First-principles data

Calculations on BaSbP (Cmmm) (4.5 GPa) with MACE-MPA-0 (machine-learned potential) yield an average volume per atom of 28.4 Å³/atom.

With DFT-r2SCAN, we obtain for barium yttrium oxide (Fd3̄m) ((110) biaxial strain, ε = +2.25%) an average volume per atom of 18.0 Å³/atom.

Calculations on Ag₂KPSe₄ (I4̄2m) with DFT-PBEsol (remark: doubtful: the gap is so narrow that the bands may be inverted) yield an electron effective mass m* of 0.15 mₑ.

Calculations on W₃NbSi₈ (Pmmm) with DFT-PBEsol yield a lowest q = 0 optical phonon frequency ν_opt (minus sign if imaginary) of 140.7 1/cm, an electron-phonon mass enhancement parameter λ of 0.208 and a mean free path l_e of conduction electrons at 300 K of 11.67 nm.

Calculations on Pd₄Se (P4̄2₁c) ((001) biaxial strain, ε = -1%) with DFT-r2SCAN (remark: without LO-TO splitting) yield an ω_max(Γ) of 223 1/cm.

With DFT-PBEsol, we obtain for wurtzite beryllium monosulfide ((0001) biaxial strain, ε = +2%) a computed band gap of 3.66 eV. Experimentally, unstrained BeS (F-43m) has a band gap of 5.5 eV.

Calculations on AlBP₂ (P4̄m2) (-1.5% uniaxial strain parallel to [110]) with DFT-PBEsol yield a ΔE vs. the undeformed cell of 1.427 meV per atom and a σ (uniaxial, tension positive) of -1.819 GPa.

With DFT-HSE06, we obtain for Zn₃Hg₄CdTe₈ (R3m) a computed band gap of 0.64 eV.